DFT-HSE06 gives hexagonal Mg7Sb in P-6m2 a near-Fermi-level density of states (DOS, window half-width ≈ 0.2 eV) of 0.303 states/eV per atom.